Computed values

formula & case & theory & remark & result \\
\hline
clean Ir(111) & Cl atom (in AlCl2; bonded to Al) of the adsorbed product of the step AlCl3 → AlCl2* + Cl*, adsorption density 0.98 nm⁻² & r²SCAN on r²SCAN+rVV10 geometries & the product may have lower forms & ground-state partial charge on Cl from Bader analysis -0.79 e; q$_{Bader}$(Cl) with the core hole (hole charge included) -0.04 e; Bader electron gain ΔN of the adsorbate in response to core ionization (overestimates the transferred charge) 0.55 \\
Si(100)-(2×1), with one Cl on each dimer atom & surface Cl atom (bonded to Al of the adsorbate; 2.5 Å above the adsorbate-free surface's top heavy atom) beside reacted AlMe2(OiPr) (split into C4H10AlClO (with Cl from the slab, with no bond to the surface) and CH3 (on Si)), coverage 0.85 per nm² & r²SCAN on r²SCAN+rVV10 geometries & other products may be lower & ground-state partial charge on Cl from Bader analysis -0.82 e; q$_{Bader}$(Cl) with the core hole (hole charge included) 0.01 e \\
non-crystalline Al$_{2}$O$_{3}$ carrying 7.2 OH per nm² of surface & Cl atom (bonded to Si; accepting 2 H bonds from O) of intact adsorbed SiH3Cl, adsorption density 0.90 nm⁻² & r²SCAN on r²SCAN+rVV10 geometries & one small patch, and a learned potential made the glass; the surface is metastable, as it has a lower form; a bond of the surface opens & ground-state partial charge on Cl from Bader analysis -0.77 e; q$_{Bader}$(Cl) with the core hole (hole charge included) 0.01 e; Bader electron gain ΔN of the adsorbate in response to core ionization (overestimates the transferred charge) 0.14 \\
bare (-111) surface of monoclinic HfO$_{2}$ & Cl atom (in Cl2Hf; bonded to Hf, and to Hf of the surface) of the adsorbed product of the step HfCl3* → HfCl2* + Cl* (earlier: HfCl4 dissociates at its bond to Cl), adsorption density 0.76 nm⁻² & r²SCAN on r²SCAN+rVV10 geometries & the product may have lower forms & ground-state partial charge on Cl from Bader analysis -0.68 e; q$_{Bader}$(Cl) with the core hole (hole charge included) 0.05 e; Bader electron gain ΔN of the adsorbate in response to core ionization (overestimates the transferred charge) 0.25 \\